First-principles data

N2H4* → NH2NH* + H* on Cp-precovered Ru(0001) (1.9 Cp/nm²), supercell area of 1.59 nm² by r²SCAN+rVV10//rev-vdW-DF2 (remark: the same calculation in rev-vdW-DF2 missed its lab check on clean surfaces' barriers) => forward activation barrier from the adsorbed reactant 0.88 eV, activation energy of the reverse reaction from the separately adsorbed products 1.78 eV
reaction step c-C5H5* → CHCHCHCHCH* over Rh(111) by r²SCAN+rVV10//rev-vdW-DF2 (remark: the same calculation in rev-vdW-DF2 missed its lab check; the slab's lower magnetic state isn't used) => forward activation barrier from the adsorbed reactant 1.17 eV